hydroxylated α-cristobalite SiO2(101) (single silanols, 4.9 OH/nm²), reaction O-W(NtBu)2(NMe2)* → O-WH(NtBu)2* + MeN=CH2 (β-hydride elimination; following O-H* + W(NtBu)2(NMe2)2 → O-W(NtBu)2(NMe2)* + HNMe2; the grafted W is bonded to one O of the surface), slab area 1.63 nm² per cell by r2SCAN+rVV10 -> final length of the W-H bond formed in the reaction 1.70 Å